Calculated properties

formula & space group & case & functional & remark & result \\
\hline
3C-silicon carbide & - & Ni in an interstitial position ($\mathrm{Ni_{i}}$), defect charge +1, spin moment 1 μ$_B$, phonon-electron scattering not included & HSE06 (partly with r²SCAN force constants) + T-matrix and Boltzmann transport & the same calculation in r2SCAN missed its lab check on dopants that give free carriers; the defect's scattering is probably a little low; leaves out scattering by the defect's spin or reorientation; may not be converged in the phonon mesh & lattice heat conductivity for 1 × 10¹⁷ defects per cubic centimetre at room temperature 537 W/m-K; phonon thermal conductivity at room temperature and a defect density of 1 × 10¹⁸ cm⁻³ 509 W/m-K; κ$_{lat}$(300 K) at a defect concentration of 1×10¹⁹ cm⁻³ 406 W/m-K; lattice heat conductivity for 1 × 10²⁰ defects per cubic centimetre at room temperature 215 W/m-K \\
Ru (ruthenium) & #225 & [221] tensile deformation with full transverse and shear relaxation & r2SCAN & - & length of the most stretched Ru–Ru bond at 0% tensile strain 2.676 Å; length of the most stretched Ru–Ru bond at 1% tensile strain 2.701 Å; length of the most stretched Ru–Ru bond at 2.5% tensile strain 2.739 Å \\